Computed values

HfScInAl intermetallic in No. 139 | r2SCAN | V/N: 20.3 Å³/atom
KNS₃ in No. 160 | PET-OMat-S (machine-learned potential) | V/N: 25.9 Å³/atom
InGa4As2P3 in R3m | MACE-MPA-0 (machine-learned potential) | V/N: 23.1 Å³/atom
Sr2Zn3Ge in Pmm2 | MS-B86bl | V/N: 25.7 Å³/atom
CaZn₂Al₂ intermetallic in No. 129 | LDA | V/N: 18.2 Å³/atom
PdRhIn2 in Fm-3m | PET-OMAD-S (machine-learned potential) | V/N: 16.6 Å³/atom
Rb₂CaZnF₆ (rubidium calcium zinc fluoride) in No. 225 | r2SCAN | V/N: 15.6 Å³/atom
Ba₂SeH₂ in No. 139 | PBEsol | V/N: 23.2 Å³/atom
Ta₂Ru intermetallic in No. 164 | PBEsol | V/N: 16.0 Å³/atom
Cs₃RbPd₂Te₄ (cesium rubidium palladium telluride) in No. 5, at a pressure of 4 GPa | SevenNet-l3i5 (machine-learned potential) | V/N: 33.9 Å³/atom
AgPbSeF in No. 129 | N12 | V/N: 19.7 Å³/atom
GaAl3AsSb3 in P3m1, -1.2% uniaxial strain along [0001] | PBEsol | V/N: 27.5 Å³/atom
Mg₃HfZr₅ intermetallic in No. 8 | r2SCAN | V/N: 23.4 Å³/atom
BaAg2Te2 in P-3m1 | HSE06 | V/N: 31.6 Å³/atom
In₂AlPSb₂ in No. 1 | PET-OMat-S (machine-learned potential) | V/N: 30.6 Å³/atom
Pt₃CdAg intermetallic in No. 10 | r2SCAN | V/N: 16.2 Å³/atom
BaPdH₂ (barium palladium hydride) in No. 166 | r2SCAN | V/N: 20.0 Å³/atom
YHfIn₂ intermetallic in No. 123 | MS-B86bl | V/N: 23.9 Å³/atom
CoGaGe in F-43m | PBEsol | V/N: 14.4 Å³/atom
FeCoGe₄ (iron cobalt germanide) in No. 65 | PBEsol | V/N: 16.3 Å³/atom
BeZn₃O₄ (beryllium zinc oxide) in No. 121, at a pressure of 7.5 GPa | r2SCAN+D3(BJ)-ATM | V/N: 9.8 Å³/atom
LiReCl₆ (lithium rhenium chloride) in No. 12 | BEEF-vdW | V/N: 26.5 Å³/atom
ThTlInF6 in P-6, -1.5% biaxial strain in the (0001) plane | r2SCAN | V/N: 17.0 Å³/atom
Rb₂ZrBr₆ (rubidium zirconium bromide) in No. 225 | r2SCAN | V/N: 34.7 Å³/atom